First-principles data

| Formula | Space group | Case | Theory | Remark | Result |
|---|---|---|---|---|---|
| HfNi2Ge2 | I4/mmm, no. 139 | (100) facet, 7.6 Å thick | HSE06 | - | calculated band gap 0.00 eV |
| 6H-Ta2Ba4O9 | P6_3/m, no. 176 | - | PBEsol | - | formation energy -3.04 eV per atom |
| inverse Heusler AlFeMn2 | F-43m, no. 216 | (110) facet, 6.0 Å thick | r2SCAN | - | magnetic moment 2.45 μB per atom |
| Ni3Co3PdMn | Pm, no. 6 | - | r2SCAN | - | mean distance from Ni to its 12 nearest neighbours 2.559 Å; mean distance from Co to its 12 nearest neighbours 2.561 Å |
| NiCu6W | P4/mmm, no. 123 | - | PBEsol | doubtful | density of states within about 0.4 eV of the Fermi level 0.961 states/eV per atom |
| ZrW2Cr3N6 | P312 | - | PBEsol | - | volume 9.4 Å³ per atom |
| scheelite-type yttrium orthovanadate | - | Ru_V, 1/4 substitution | PBEsol | - | net spin moment of the cell 1 μB; largest spin moment on one atom 0.475 μB |
| ordered VCl1.5Br1.5 | P-62m, no. 189 | - | r2SCAN+D3(BJ) | - | lattice constant a 6.300 Å; lattice constant c 5.992 Å |